{"compound": "bare Cu(111)", "system": "reaction [C2H3O2]* + Ru(dmbd)(CO)3 → [C2H3O2]Ru(dmbd)(CO)2* + CO (Ru(dmbd)(CO)3 = tricarbonyl(2,3-dimethylbutadiene)ruthenium) at a full inhibitor layer of acetic acid (bound by AcOH → C2H3O2* + ½ H2; 6.7 per nm²), 1.48 nm² cell, gas at 10 Pa", "method": "transition-state theory on optB88-vdW//r²SCAN+rVV10", "remark": "not checked against measurements; an unconfirmed saddle; with estimated vibrations", "Arrhenius activation energy of the reaction from the adsorbed state (250 °C) [eV]": 1.85, "log10 of the rate constant of the reaction from the adsorbed state in s⁻¹ (250 °C)": -6.8, "log10 of the reverse rate constant in s⁻¹ (250 °C)": 8.8, "log10 of the reaction probability per collision (250 °C)": -20.9}